Calculated properties

When an O vacancy with 2 N in place of 2 O beside it near the interface of amorphous SiO2 on β-Ga2O3(-201) (1.0 Å into the β-Ga2O3 from interface 1) is calculated with HSE06 (remark: one site in one model; shallow levels aren't counted; probably a metastable form; a more oxidized form may be more stable), the most stable charge state q with Fermi level at the valence-band maximum of β-Ga2O3 is 4 e.